Simulation summary

According to r2SCAN, Ba2PbB6O12 (R-3, rhombohedral) has a unit-cell parameter a of 7.230 Å and a c of 18.67 Å.
According to PBEsol, ScPt5Sb (P4/mmm) has a calculated energy gap of 0.00 eV.
At the PBEsol+D3 level, the (010) surface of AgCdInSe3 (Cm) (10.7 Å film) (remark: doubtful: it includes the strain energy of another functional's geometry) shows a surface energy γ of 0.48 J/m².
At the r2SCAN level, a (010) slab of Y3GaSe2 (Immm, orthorhombic) (11.5 Å slab) shows a surface energy γ of 0.72 J/m².
According to PET-OMAD-S (machine-learned potential), Zn3HgSe2Te2 (Cm, monoclinic) has a transverse acoustic velocity vT in polycrystalline form of 1.829 km s⁻¹ and an elastic Debye temperature θD of 204.5 K.
According to WC, a slab model of the (110) surface of MgMnRhPt (thickness ≈ 9 Å) has a density of states N(E) averaged over approximately EF ± 0.2 eV of 0.693 states/eV per atom, a DOS spin polarization near EF of 32.19 % and a largest atomic spin magnetic moment of 4.060 Bohr magnetons.
At the PBEsol level, the (11-20) surface of CaSnO3 (R-3) (5.5 Å film) shows an E_vac − E_CBM of 3.80 eV.
According to PBEsol, the point defect As_Si in Ge8SiC (Imm2, orthorhombic) (site fraction 1/5) has a density of states N(E) averaged over approximately EF ± 0.4 eV of 0.130 states/eV per atom.
At the PBEsol level, the (010) surface of HfTiNi2 (P21/m) (5.9 Å film) shows a surface energy γ of 2.34 J/m².
At the PBEsol level, the point defect Hf_Ca in CaScSe2 (P4/mmm, tetragonal) (site fraction 1/8) shows a substitutional energy of 2.06 eV.
At the MS0 level, the neutral point defect v_P in In2Ga2PSb3 (P3m1, trigonal) (calculated in a cell of 32 atoms) shows a calculated energy of the lowest unoccupied state relative to the highest occupied state of 0.000 eV.
According to r2SCAN, the point defect Sn_Al (next to 4 As) in GaAl3P2As2 (P-4m2, tetragonal) (site fraction 1/12) has a substitutional energy of 2.14 eV.